Computed values

| Compound | Space group | Case | Theory | Theoretical smallest direct gap [eV] | experimental value |
|---|---|---|---|---|---|
| Mg2 Pb1 S3(11-20) slab | P-3m1, No. 164 | film 5.7 angstroms in thickness | HISS | 1.058 | - |
| As2 K2 Pt1(100) slab | Cmcm, No. 63 | film 12.6 angstroms in thickness | hybrid DFT (HSE06) | 0.569 | - |
| berndtite (SnS2) | P-3m1, No. 164 | ultrathin sheet, 1 layer thick | r²SCAN+D3(BJ) | 2.228 | bulk SnS2 (CdI2 type (C6), P-3m1): smallest direct gap = 2.88 eV (direct transition, optical absorption) |
| Pt1 S6 Sn1 Ti1 | Cm, No. 8 | - | HSEsol | 1.693 | - |